| Formula | Space group | Theory | Lowest optical phonon at the zone centre (negative if imaginary) [cm⁻¹] |
|---|---|---|---|
| Ti3P2S3 | P-62m | PET-OMat-S (machine-learned potential) | 41.61 |
| PtNi3Sn4 | R3m | PET-OMat-S (machine-learned potential) | -78.99 |